formula; space group; system; method; remark; Pt-As bond length (4 nearest As atoms) [angstrom]
zinc blende gallium monoarsenide; F-43m; Pt_Ga defect, charge +1; DFT-PBEsol; rough, as its electronic state depends on the k-points; 2.41